Computed values

Crystal; Symmetry; Case; Functional; Remark; Isotropic ⁹¹Zr hyperfine coupling a [MHz]
monoclinic ZrO2; P21/c; F on O's site next to Nb on Zr's site, charge +1, spin 1/2, on the O site with 3 Zr at a mean 2.09 Å, about C1 symmetry, nucleus: Zr with 7 O at 2.05 to 2.29 Å, 3.37 Å from the atom with the most spin; r²SCAN on HSE06 geometries; "hardly checked against measurements for such a metal; the isotropic part is numerically unsure by about 3 MHz; the isotropic part lacks core polarization; in a test radical the isotropic part was over 25% off the all-electron value"; -6.80